According to rev-vdW-DF2, MoO3 adsorbed on Mo(321) (1.11 nm² cell) (remark: not checked against measurements; at best metastable in rev-vdW-DF2; lies above a mixture of thinner and denser layers in rev-vdW-DF2) has a mean adsorption energy per adsorbate (negative if bound) (1.8 per nm²) of -7.32 eV and a mean adsorption energy per adsorbate (negative if bound) (2.7 per nm²) of -7.44 eV. According to ωB97M-V/C-PCM//B3LYP-D4, neutral Si–Ge bond hydrolysis in Si(GeH3)(OH)2–GeH3 (SiGe cluster model) in water (2 further explicit waters, in pure water, an alternative to the lowest path found, direct path with no adduct) (remark: this method missed its lab check; ωB97M-V's barriers for Ge and SiGe are far above those from measured etch rates) has a Gibbs energy barrier at 25 °C (largest rise from the reactants or any minimum reached first) of 89.3 kJ/mol. According to r2SCAN on HSE06 geometries, Mg_B in boron nitride in F-43m, #216 (charge +1, spin 1, about C3v symmetry, nucleus: B with 4 N at 1.56 to 1.57 Å, 2.77 Å from the atom with the most spin, mean of 3 alike) (remark: probably depends on the cell's size) has a quadrupole coupling eQVzz/h of ¹¹B of -0.08 MHz and a net spin on the atom (in its Voronoi cell) of -0.003 electrons. According to r2SCAN ΔSCF on r2SCAN+rVV10 geometries, a C atom (in C8H24N4O3Ta; bonded to 3 H and N; one of 7 alike) of the adsorbed product of the step O-Ta(NMe2)4* + O3 → O-Ta(NMe2)3(NMeCH2-OOOH)* (earlier: Ta(NMe2)5 binds at O-H and loses NMe2 as HNMe2) on (101) surface of α-cristobalite SiO2 with a single-silanol density of 4.9 nm⁻² (coverage 0.61 per nm²) (remark: not checked against measurements; the product may have lower forms) has a core-level C 1s binding-energy shift (relative to C bonded to 3 H and N in gaseous Ta(NMe2)5) of 0.38 eV, an initial-state part of the C 1s shift (relative to C bonded to 3 H and N in gaseous Ta(NMe2)5) of 0.91 eV and a final-state (screening) part of the C 1s shift (relative to C bonded to 3 H and N in gaseous Ta(NMe2)5) of -0.53 eV. At the r2SCAN + T-matrix and Boltzmann transport level, Fe_In in indium gallium zinc oxide in R3m, #160 (ordered model, charge +1, 4 unpaired electrons, no free-carrier scattering, 1e20 defects/cm³) (remark: this method missed its lab check on dopants that give free carriers; the defect's scattering is probably a little low; leaves out scattering by the defect's spin or reorientation; the change in the bonds probably reaches beyond the atoms calculated; the real, disordered material conducts heat much less well) shows a mean phonon-defect scattering rate (0.5 THz) of 0.041 ns⁻¹, a mean phonon-defect scattering rate (1 THz) of 0.65 ns⁻¹, a mean phonon-defect scattering rate (1.5 THz) of 3.4 ns⁻¹, a mean phonon-defect scattering rate (2 THz) of 11 ns⁻¹, a mean phonon-defect scattering rate (3 THz) of 47 ns⁻¹ and a mean phonon-defect scattering rate (4 THz) of 70 ns⁻¹. According to transition-state theory with Eckart tunneling on PBE0-D3(BJ)//ωB97X-D3(BJ), the gas-phase abstraction Ru(cymene)(tmm) + F → Ru(cyclo[C(C(CH3)2)CHCHC(CH3)CHCH])(tmm) + HF (cymene: p-cymene, tmm: trimethylenemethane) (remark: not checked against measurements; in ωB97M-V at 300 °C it's limited by collisions, so only an upper bound; overstated, as the saddle lies below the reactants) has a log10 of the rate constant in cm³ molecule⁻¹ s⁻¹ (100 °C, high-pressure limit) of -9.3, a log10 of the rate constant in cm³ molecule⁻¹ s⁻¹ (200 °C, high-pressure limit) of -9.2, a log10 of the rate constant in cm³ molecule⁻¹ s⁻¹ (300 °C, high-pressure limit) of -9.2 and a log10 of the rate constant in cm³ molecule⁻¹ s⁻¹ (400 °C, high-pressure limit) of -9.2. At the ωB97M-V/SMD//B3LYP-D4 level, the aqueous cleavage of the In-O bond of In(OH)2(H2O)-OGa(OH)2(H2O) (a cluster model of an oxide of In, Ga, Zn or Sn, such as IGZO or ITO) by oxalic acid (3 further explicit waters, etchant at 1 mol/L, a path on which the metal first binds the new group) (remark: this method missed its lab check; includes the metal's uptake of water; the metal may hold too few waters; forms with a further bridge, which can be much lower, were left out) shows an electronic energy of the reactant complex relative to the separated reactants of -140.6 kJ/mol, an electronic energy of the first transition state relative to the separated reactants (In-O forms and H transfer) of -83.4 kJ/mol, an electronic energy of the first intermediate relative to the separated reactants (with the bond whole and a new group other than water on the metal) of -174.7 kJ/mol, an electronic energy of the second transition state relative to the separated reactants (In-O forms) of -138.1 kJ/mol and an electronic energy of the third transition state relative to the separated reactants (In-O breaks) of -136.3 kJ/mol. According to r2SCAN+rVV10, the band of the Si-N stretch of NH2 bonded to Si (mixed with the motion of the slab's own bonds; the lower in wavenumber of 2 such; one mode per cell) at the reacting site after the step N-H* + Hf(NEtMe)4 → N-Hf(NEtMe)3* + HNEtMe on β-Si3N4(0001) surface terminated with 6.0 NH2 and 6.0 NH per nm² (1.5 nm² cell) (remark: such values missed their lab check in r2SCAN+rVV10; the product may have lower forms; less sure, as it couples to atoms that were held) has a harmonic wavenumber of 812 cm-1 and a harmonic wavenumber with D in place of H of 778 cm-1. At the r2SCAN ΔSCF on r2SCAN+rVV10 geometries level, a surface N atom (bonded to 5 Ti, and to Zr of the adsorbate; 0.1 Å above the adsorbate-free surface's top heavy atom) beside the adsorbed product of the step ZrCp(NMe2)3 → Zr(C5H5)(NMe2)2* + NMe2* on bare TiN(100) (coverage 0.86 per nm²) (remark: its lab check passed, but had no case like this; the program warned about the relaxation's electronic state; the product may have lower forms) shows a core-level N 1s binding energy (from the Fermi level, calibrated to one measured line) of 397.53 eV, a core-level N 1s binding-energy shift (relative to the substrate's own line) of 0.31 eV, an initial-state part of the N 1s shift (relative to the substrate's own line) of 0.31 eV and a final-state (screening) part of the N 1s shift (relative to the substrate's own line) of 0.00 eV. According to PBEsol on HSE06 geometries, C on O's site next to Ta on Hf's site in monoclinic HfO2 in P21/c (charge +2, spin 1/2, on the O site with 3 Hf at a mean 2.08 Å, about C1 symmetry, nucleus: Ta with 6 O at 1.98 to 2.19 Å and 1 C at 2.05 Å, part of the defect, 2.05 Å from the atom with the most spin) (remark: transition-metal guests' couplings missed their lab check; the orbital term is left out, and may be large; the isotropic part lacks core polarization) has an axial ¹⁸¹Ta hyperfine coupling b (A∥ = a + 2b) of -8.43 MHz. According to PBEsol on HSE06 geometries, Cr_Si in disilicon dinitride oxide in Cmc21, #36 (charge +1, spin 1/2, about C1 symmetry, nucleus: Si with 1 O at 1.61 Å and 3 N at 1.70 to 1.77 Å, 3.0 Å from the atom with the most spin) has a net spin on the atom (in its Voronoi cell) of 0.010 electrons. At the DFT (PBEsol) level, the band of the N-C stretch of CH3 bonded to N (one mode per cell) at the reacting site after the step NMe2* → NMe* + CH3* (earlier: NMe2 is adsorbed alone) on clean Ru(0001) (1.0 nm² cell) (remark: such values missed their lab check in r2SCAN+rVV10; the product may have lower forms) shows a harmonic wavenumber of 1078 cm-1. According to hybrid DFT (HSE06), interstitial H in Cu2O in Pn-3m (net spin 1 μB at charge 0 and 0 μB at charge -1, in a metastable form at charge -1) (remark: such values missed their lab check) has an emission width at 0 K (electron capture at charge 0) of 0.15 eV and an emission width at 0 K (hole capture at charge -1) of 0.17 eV. At the HSE06 on r2SCAN geometries level, a Zn atom (bonded to 5 O; 3.38 Å from the defect) at an O vacancy with one H 2.3 Å away (charge -1; as H on metal; the missing O was bonded to 1 Ga and 3 Zn; the metals nearest to the vacant site are Zn at 1.3 Å, Ga at 1.5 Å, Zn at 2.0 Å, Zn at 2.4 Å and Zn at 3.5 Å) in amorphous gallium-zinc oxide (1:5 Ga:Zn) (remark: such values missed their lab check; a learned potential made the glass; metals trap two of the electrons, and in HSE06 such forms are almost never as stable as charge +1) shows a quadrupole coupling C_Q of ⁶⁷Zn of -15.4 MHz. According to r2SCAN+rVV10, a cluster of 2 iron atoms on an octahedrally coordinated (1T) SnS2 monolayer (lowest form found, including any reaction with the surface) (remark: this method missed its lab check; an atom lies within the surface; it reacts with the surface, and a lower structure may well be missing; its magnetic state differs between methods) has a binding energy per atom against isolated adatoms (positive if bound) of 0.19 eV, an energy per atom relative to the bulk metal of 1.00 eV and a binding energy per atom against free atoms (positive if bound) of 3.89 eV. At the DD-PBE0 on HSE06 geometries level, P on Si's site next to a vacancy of Si in 3C-SiC in F-43m (3C polytype, charge 0, spin 3/2, about Cs symmetry) shows a net spin on all the C atoms of 2.84 electrons, a net spin on all the P atoms of 0.01 electrons and a net spin on all the Si atoms of 0.15 electrons. According to r2SCAN ΔSCF on HSE06 geometries, a Si atom (bonded to 4 N at 1.66 to 1.82 Å; 2.3 Å from the defect's centre; 4.6 Å into the amorphous Si3N4 from the interface) at interstitial H (charge +1; 3.3 Å into the amorphous Si3N4 from the interface) in a stack of Si3N4 on Si(111) (remark: atoms' shifts narrowly missed their lab check; one small model of the interface; the frozen core made Si's shifts 12% too large in test molecules) has a core-level Si 2p binding-energy shift (relative to the same atom without the defect) of 1.10 eV. At the harmonic transition-state theory on RPBE//rev-vdW-DF2 level, the reaction SiH4* + Cl* → SiH3* + HCl* on Ru/Si-terminated CsCl-type RuSi(110) precovered with 7.2 Cl per nm² (0.97 nm² cell) (remark: the surface itself rearranges; the layer rearranges into a higher form than its reference, and a lower one may exist) shows a log10 of the forward rate constant in s⁻¹ (200 °C, per site at unit coverages) of 5.5, a log10 of the forward rate constant in s⁻¹ (300 °C, per site at unit coverages) of 6.9 and a log10 of the forward rate constant in s⁻¹ (400 °C, per site at unit coverages) of 7.9. At the r2SCAN+rVV10 level, WF6 adsorbed on bare zinc-blende ZnS(110) (coverage 0.82 per nm², intact) shows a shortest bond from adsorbate W to surface S of 2.74 Å and a largest change in W-F bond length on adsorption of 0.076 Å. According to hybrid DFT (HSE06), N_As in ordered In0.25Al0.75As in P-43m, #215 (an ordered alloy) (remark: a charge may not be stable) has a transition level above valence band (0/-2) of 2.12 eV and a transition level below conduction band (0/-2) of 0.03 eV. According to r2SCAN ΔSCF on r2SCAN+rVV10 geometries, a surface Ni atom (bonded to 9 Ni, and to O and C of the adsorbate; 0.1 Å above the adsorbate-free surface's top heavy atom; one of 2 alike) beside reacted Mo(CO)6 (split into C5MoO5 (on Ni) and CO (on Ni)) on clean Ni(111) (coverage 1.20 per nm²) (remark: its lab check passed, but had no case like this; its calibration, in a metal, may not carry over; other products may be lower; about the mean of a spin-split line) has a core-level Ni 2p3/2 binding energy (from the Fermi level, calibrated to one measured line) of 851.93 eV. At the RPBE on rescaled PBEsol geometries level, the solute element Pb at the (111)-oriented free surface of copper in Fm-3m, #225 (unreconstructed, with the A step (close-packed, with a square microfacet), on the vicinal (557) surface with terraces 12.4 Å wide, one Pb per 7.6 Å of step, relative to Pb in place of a top-layer Cu atom in the terrace's middle) (remark: not checked against measurements; sensitive to the k-mesh) shows a site energy (in place of a step-edge Cu atom) of -0.30 eV, a site energy (in place of a top-layer Cu atom at the step's foot) of 0.38 eV, a site energy (attached to the step as an adatom, with the extra Cu atom at the bulk's energy) of -0.24 eV and a site energy (as an adatom on the terrace, with the extra Cu atom at the bulk's energy) of 0.25 eV. According to LAK on r2SCAN geometries, an O atom (bonded to 3 In; to 4 In without the defect; 2.02 Å from the defect) at an O vacancy holding one H (charge +1; as H on metal; the missing O was bonded to 3 In; nearest metals In at 1.9 Å, In at 2.0 Å, In at 2.1 Å, Zn at 3.5 Å and In at 3.5 Å) in amorphous indium-zinc oxide (5:1 In:Zn) (remark: such values missed their lab check; a learned potential made the glass) has a quadrupole coupling C_Q of ¹⁷O of -3.45 MHz. According to DFT (PBEsol), zirconium carbide in Fm-3m, #225 (in tension along [111], other stresses relaxed) (remark: the same calculation in r2SCAN missed its lab check; in r2SCAN an instability sets in before the peak) has an ideal tensile strength (first peak of the true stress) of 78.3 GPa. According to r2SCAN on r2SCAN+rVV10 geometries, 2H-WS2 (P63/mmc) with Ru on 4.17% of the W sites (7.7×10²⁰ cm⁻³) (bulk layered crystal, periodic array of neutral dopants, at the undoped r2SCAN+rVV10 lattice, site symmetry mm2, no spin-orbit coupling) (remark: not checked against measurements; another form is close in energy, and other methods may prefer it; the valence band edge is ill-defined) has a shift on doping of the lowest level into which the valence band edge splits of -0.149 eV, a spectral weight of the lowest level into which the valence band edge splits of 71 %, a shift on doping of the second-lowest level into which the valence band edge splits of 0.219 eV and a spectral weight of the second-lowest level into which the valence band edge splits of 23 %. According to r2SCAN with a full core hole, an O atom (neighbours Ga at 1.81 Å (which has 4 O), Ga at 1.88 Å (5 O), In at 2.10 Å (6 O); 3.44 Å from the defect) at an O vacancy (charge 0; the missing O was bonded to 3 In and 1 Ga; nearest metals In at 1.9 Å, In at 2.1 Å, In at 2.4 Å, Ga at 2.4 Å and Ga at 3.7 Å) in amorphous oxide with a metal composition of In:Ga:Zn = 3:2:1 (1 eV broadening, energy scale calibrated to ZnO's measured peak) (remark: not checked against measurements; a learned potential made the glass; it may ionize in a larger cell) has a peak cross-section of the O K-edge absorption (1st of 4 peaks) of 0.87 Mb, a peak cross-section of the O K-edge absorption (2nd of 4 peaks) of 0.83 Mb, a peak cross-section of the O K-edge absorption (3rd of 4 peaks) of 0.95 Mb and a peak cross-section of the O K-edge absorption (4th of 4 peaks) of 0.35 Mb. At the rev-vdW-DF2 level, NbF5 on Si-terminated NbSi2(10-12) with 13.7 F atoms per nm² preadsorbed (1.53 nm² cell) (remark: this method missed its lab check on clean surfaces; the surface itself rearranges; an adsorbed state may be short-lived; it may split as it lands; may include a further rebuilding of the surface) shows an adsorption energy (negative if bound) of -0.44 eV. At the HSE06 on r2SCAN geometries level, an O atom (bonded to 2 In and 1 Ga; 3.35 Å from the defect) at interstitial H (charge -1; as H on metal; nearest metals In at 1.8 Å, In at 2.0 Å, In at 3.0 Å, In at 3.4 Å and Ga at 3.5 Å) in amorphous indium-gallium oxide (2:1 In:Ga) (remark: such values missed their lab check; a learned potential made the glass; usually not the lowest form at this charge; includes a lasting rearrangement of the glass) shows a quadrupole coupling C_Q of ¹⁷O of 5.79 MHz. According to DD-PBE0 on HSE06 geometries, the Mg_Al–Hf_Al pair in alpha-alumina in R-3c, #167 (charge +1, spin 1/2, about C1 symmetry, nucleus: Al with 6 O at 1.85 to 1.96 Å, 1.94 Å from the atom with the most spin) (remark: the isotropic part lacks core polarization) has an isotropic ²⁷Al hyperfine coupling a of -14.0 MHz and an axial ²⁷Al hyperfine coupling b (A∥ = a + 2b) of 0.88 MHz. At the hybrid DFT (HSE06) level, the H_i–F_O pair in cubic yttrium oxide in Ia-3, #206 (charge -1, spin 1/2, about C1 symmetry, nucleus: Y with 6 O at 2.24 to 2.38 Å, 3.66 Å from the atom with the most spin) shows a net spin on the atom (in its Voronoi cell) of 0.141 electrons, a net s spin on the atom (in its PAW sphere) of 0.006 electrons, a net p spin on the atom (in its PAW sphere) of 0.022 electrons, a net d spin on the atom (in its PAW sphere) of 0.066 electrons and a net f spin on the atom (in its PAW sphere) of 0.005 electrons. At the hybrid DFT (HSE06) level, interstitial Ga near the interface of amorphous Al2O3 on amorphous InGaZn4O7 (0.2 Å into the amorphous Al2O3 from interface 1, bonded to 4 O at charge +3, bonded to 3 O + 2 Zn at charge +1) (remark: one site in one model; a metastable level; not converged with the cell's size; this method missed its lab check) shows a transition level above valence band of amorphous InGaZn4O7 (+2/+1) of 1.89 eV, a transition level below conduction band of amorphous InGaZn4O7 (+2/+1) of 0.59 eV, a transition level above valence band of amorphous Al2O3 (+2/+1) of 1.75 eV and a transition level below conduction band of amorphous Al2O3 (+2/+1) of 3.69 eV. According to hybrid DFT (HSE06), Ni on Zr's site in monoclinic ZrO2 in P21/c (charge 0, spin 1, about C1 symmetry, nucleus: Ni with 6 O at 1.86 to 2.18 Å, part of the defect and with the most spin) (remark: not checked against measurements; a lower, rearranged state exists) has a quadrupole coupling eQVzz/h of ⁶¹Ni of -29.9 MHz and a field-gradient asymmetry η of 0.25.